Simulation summary

Crystal	Symmetry	Functional	Average volume per atom [Å³/atom]
cesium tetrafluoromanganate(II)	I4/mmm	WC	18.8
CsH<sub>3</sub>Cu<sub>2</sub>S<sub>2</sub>O<sub>10</sub>	C2/m	GGA-PBEsol	12.6